compound & space group & case & functional & result \\
\hline
tetragonal ErRu2Ge2 & I4/mmm & recoil-free γ-ray resonance absorption by ruthenium-99 & r²SCAN & isomer shift at Ru nuclei with respect to a metallic Ru absorber -0.45 mm/s; Ru quadrupole coupling constant 0.35 mm/s; principal EFG component V_zz at the Ru site 4.49 ×10²¹ V/m²; Ru-site field-gradient asymmetry parameter 0.00 \\
rhombohedral NiRuRhIr & R3m & recoil-free γ-ray resonance absorption by ruthenium-99 & r²SCAN & isomer shift at Ru nuclei with respect to a metallic Ru absorber -0.05 mm/s; Ru quadrupole coupling constant 0.01 mm/s \\
K4RuO5 & C2 & 99Ru Mössbauer spectrum & r²SCAN & isomer shift at Ru nuclei with respect to a metallic Ru absorber 0.37 mm/s; Ru quadrupole coupling constant -2.00 mm/s; principal EFG component V_zz at the Ru site -25.8 ×10²¹ V/m²; Ru-site field-gradient asymmetry parameter 0.50 \\
AcRuTlH6 & P3m1 & 99Ru Mössbauer spectrum & r²SCAN & isomer shift at Ru nuclei with respect to a metallic Ru absorber -0.22 mm/s; Ru quadrupole coupling constant -0.32 mm/s; principal EFG component V_zz at the Ru site -4.10 ×10²¹ V/m²; Ru-site field-gradient asymmetry parameter 0.00 \\
SrRuIrGa2 & I-4m2 & 99Ru Mössbauer spectrum & r²SCAN & isomer shift at Ru nuclei with respect to a metallic Ru absorber -0.46 mm/s; Ru quadrupole coupling constant 0.32 mm/s; principal EFG component V_zz at the Ru site 4.08 ×10²¹ V/m²; Ru-site field-gradient asymmetry parameter 0.00 \\
trigonal Sr3CoRu2O9 & P-3m1 & recoil-free γ-ray resonance absorption by ruthenium-99 & r²SCAN & isomer shift at Ru nuclei with respect to a metallic Ru absorber 0.01 mm/s; Ru quadrupole coupling constant -0.07 mm/s; principal EFG component V_zz at the Ru site -0.86 ×10²¹ V/m²; Ru-site field-gradient asymmetry parameter 0.58 \\
triclinic La3RuSn & P-1 & recoil-free γ-ray resonance absorption by ruthenium-99 & r²SCAN & isomer shift at Ru nuclei with respect to a metallic Ru absorber -0.09 mm/s; Ru quadrupole coupling constant -1.04 mm/s; principal EFG component V_zz at the Ru site -13.4 ×10²¹ V/m²; Ru-site field-gradient asymmetry parameter 0.83 \\
cubic BaRuAl3 & Pm-3m & recoil-free γ-ray resonance absorption by ruthenium-99 & r²SCAN & isomer shift at Ru nuclei with respect to a metallic Ru absorber -0.17 mm/s; Ru quadrupole coupling constant 0.00 mm/s \\